[r2SCAN+rVV10] Rh3V2O10 (P42/mnm): volume = 10.0 A^3/atom
[DFT-r2SCAN] ThCN (C2/m): volume = 17.0 A^3/atom